{"formula": "substitutional P on the Ni site at the Σ7(321)[-111] symmetric tilt grain boundary in CsCl-type NiAl", "case": "with 3.26 solute atoms per square nanometre", "xc": "r²SCAN", "remark": "the solute changed the boundary's structure", "shortest P-Ni distance [Å]": 2.23, "shortest P-Al distance [Å]": 2.45, "Bader charge of the P solute [e]": -1.46, "expansion normal to the boundary, relative to the clean one [Å]": 0.29}